Calculated properties

formula; space group; system; method; remark; defect pairing energy (negative when pairing is favourable) [eV]
C₈GeMg₈N₁₅; P1; middle pair; HSE06; doubtful: it includes the strain energy of another functional's geometry; -2.698
Li10Ga2SeS7; Cm; close pair; LDA; doubtful: it includes the strain energy of another functional's geometry; -0.015